Simulation summary

At the DFT-r2SCAN level, CaCu5-type YCu5 (space group P6/mmm) shows an average interband ε_2 from 800 to 2500 nm of 38.4, an average C_abs/V of a small sphere in water (λ = 700–1350 nm) of 3.4 μm² per μm³ and an average C_abs/V of a small sphere in water (λ = 400–700 nm) of 26.4 μm² per μm³.
At the DFT-HSE06 level, Sr2TmTaO6 (space group P21/c) (remark: 4f moments left out) shows a net magnetic moment μ of 0.0 μB/atom.
At the DFT-r2SCAN level, YTa7O19 (space group P-6c2) shows a phonon mean-free-path at a normalised accumulated thermal conductivity of 0.5 at room temperature (Peierls–Boltzmann equation, r²SCAN) of 16.5 nm and a four-phonon contribution to the total scattering rate of heat-carrying phonons at room temperature (BTE, r2SCAN) of 15.9 %.
At the r2SCAN+rVV10 level, Mg2Pb2AsP3 (space group C2) shows a K_0 of 54 GPa.
At the DFT-r2SCAN level, the (0001) surface plane of AuGaSn (space group P-6m2) shows a γ_surf of 0.4 J/m2.
According to r2SCAN+DMFT at 600 K with no U on the anions, NiGeTeO6 (space group P-31c) has a photon energy at which an insulator's DMFT absorption coefficient reaches 5 μm⁻¹ of 3.6 eV, a DMFT solar absorptance of a 200 nm film of 3 %, a DMFT absorption coefficient at 633 nm of 0.0 per μm, a DMFT-calculated reflectivity R at λ = 633 nm of 12 % and a calculated paramagnetic bandgap E_g in the dynamical mean-field theory optics calculation of 2.5 eV.
According to DFT-r2SCAN, Si3As4 (space group P-43m) has an electronic part of the relative permittivity at the r²SCAN level of 13.55.
According to DFT-r2SCAN, Zn2Ge3O8 (space group P4_332) has a r2SCAN phonon thermal conductivity in the a direction at room temperature from Boltzmann transport theory of 10.96 W/mK, a r2SCAN lattice thermal conductivity κ_L in the b direction at room temperature from the phonon Boltzmann equation of 10.96 W/mK, a c-axis lattice thermal conductivity at room temperature from the Boltzmann transport equation with r2SCAN of 10.96 W/mK, a phonon mean-free-path at a normalised accumulated thermal conductivity of 0.5 at room temperature (Peierls–Boltzmann equation, r²SCAN) of 145.6 nm, a κ_L (avg., isotopically pure, 300 K, r2SCAN-BTE) of 11.09 W/mK and a four-phonon contribution to the total scattering rate of heat-carrying phonons at room temperature (BTE, r2SCAN) of 3.1 %.